DFT results

Within CCSD(T)//ωB97X-D3(BJ), the reaction of MoO2Cl2 with Si2H6 to form MoO2(SiH3)Cl and SiH3Cl in the gas phase (remark: not checked against measurements; DFT didn't confirm the whole path; part of the path wasn't followed, so the barrier may be higher; its basis overbinds saddles with such heavy atoms, so the barrier is probably too low) is found to have a transition-state enthalpy at 298 K (relative to the separated reactants, singlet path) of 130.6 kJ/mol.
Within LAK + Boltzmann transport with a constant mean free path, half-Heusler magnesium silver antimonide (at the r2SCAN equilibrium geometry) (remark: not checked against measurements; without dispersion, so weakly bound layers or chains may lie too far apart) is found to have a transverse orbital magnetoresistance Δρ/ρ (averaged over three axes, with field times mean free path at 100 T nm) of 2.0 %, a transverse orbital magnetoresistance Δρ/ρ (averaged over three axes, with field times mean free path at 1000 T nm) of 78 %, a longitudinal orbital magnetoresistance Δρ/ρ (averaged over three axes, with field times mean free path at 100 T nm) of 1.4 % and a longitudinal orbital magnetoresistance Δρ/ρ (averaged over three axes, with field times mean free path at 1000 T nm) of 21 %.
rock-salt yttrium monoselenide was studied in r2SCAN + Boltzmann transport with electron-phonon scattering (remark: this method missed its lab check on Hall coefficients for a constant mean free path; the lattice has imaginary phonons at 295 K in one or more functionals; the phonons aren't converged), where its ordinary weak-field Hall coefficient at 295 K (negative if electron-like) equals -2.65 ×10⁻¹⁰ m³/C and its phonon-limited Hall mobility at 295 K equals 6.9 cm²/(V s).
An O atom (bonded to 2 In and 1 Ga at 1.83 to 2.12 Å) in amorphous phase of In-Ga-Zn-O with 2:2:1 cation stoichiometry (quenched structure 4, no defects) was studied in r2SCAN with semicore states (remark: such values missed their lab check; a learned potential made the glass), where its quadrupole coupling C_Q of ¹⁷O equals 6.03 MHz.